First-principles data

HSE06 hybrid DFT predicts that HgCd₂BeTe₄ in Pmm2 has a calculated maximum bandgap in the neighbourhood of the Fermi energy of 1.334 eV and a calculated HOMO-LUMO energy gap ΔEHL of 1.334 eV.
HSE06 hybrid DFT predicts that F substituting for O (next to 3 Bi) in MgBi4O8 in P-1 (1 in 16) (remark: doubtful) has a calculated maximum bandgap in the neighbourhood of the Fermi energy of 0.800 eV.
r2SCAN+rVV10 gives As substituting for N in Y2CN2O2 in P-3m1 (1 in 18) a calculated maximum bandgap in the neighbourhood of the Fermi energy of 3.879 eV and a calculated HOMO-LUMO energy gap ΔEHL of 3.879 eV.
vdW-DF3-opt2 predicts that Pd₄Zr₃Sb₄ in I4̄2m has a calculated maximum bandgap in the neighbourhood of the Fermi energy of 0.652 eV and a calculated HOMO-LUMO energy gap ΔEHL of 0.652 eV.
HSE06 hybrid DFT predicts that the neutral Clᵢ defect in SnClBr in Pnma (24-atom supercell) (remark: doubtful) has a calculated maximum bandgap in the neighbourhood of the Fermi energy of 1.598 eV, a total magnetization of the cell of 0.000 Bohr magnetons and a maximum local spin moment of 0.000 Bohr magnetons.
HISS gives HfLa₂SrO₆ in R3 a calculated maximum bandgap in the neighbourhood of the Fermi energy of 6.438 eV and a calculated HOMO-LUMO energy gap ΔEHL of 6.438 eV.
DD-r2SCANH gives the Mo_In defect in spinel cadmium indate in Fd3̄m (substituted fraction x = 1/8) a calculated maximum bandgap in the neighbourhood of the Fermi energy of 2.353 eV, a calculated HOMO-LUMO energy gap ΔEHL of 0.800 eV, a total magnetization of the cell of 3 Bohr magnetons and a maximum local spin moment of 2.011 Bohr magnetons.
r2SCAN meta-GGA gives Zn₇CdS₆Te₂ in Cm a calculated maximum bandgap in the neighbourhood of the Fermi energy of 1.260 eV and a calculated HOMO-LUMO energy gap ΔEHL of 1.260 eV.